First-principles data

According to HSE06, the Ti$_{\mathrm{Hf}}$–V$_{\mathrm{O}}$ center in HfO$_{2}$ (Pca2$_{1}$, no. 29) (charge -2, spin 1, on the O site with 4 Hf at a mean 2.18 Å, about C1 symmetry, nucleus: Ti with 6 O at 2.19 to 2.36 Å, part of the defect and with the most spin) (remark: transition-metal guests' couplings missed their lab check; the electron may be partly the host's own; the orbital term is left out, and may be large) has an A$_{dip}$(⁴⁷Ti) (A∥ = A$_{iso}$ + 2A_dip) of -3.09 MHz.